Calculations on Hf-site Rh in monoclinic HfO2 [P21/c, No. 14] (overall spin moment 3 μB when the defect charge is +2, 2 μB when it is +1) with DD-r²SCAN (remark: the same atoms are lower as another defect; the spin is unsure; a lower electronic state was found; the host also self-traps holes; such values missed their lab check) yield a vertical optical transition energy for hole ionization at q = +2 of 2.05 eV.